A C atom (in a molecule with no bond to the surface; bonded to 3 H and C; one of 4 alike) of intact adsorbed Hf(NEtMe)4 on hydroxylated α-Al2O3(0001) termination with 15.3 μ-OH/nm² (adsorption density 0.73 nm⁻²) was studied in HSE06 ΔSCF on r2SCAN+rVV10 geometries (remark: its lab check passed, but had no case like this), where its core-level C 1s binding energy (from the vacuum level of the adsorbate-free surface, calibrated to one measured line) equals 289.73 eV.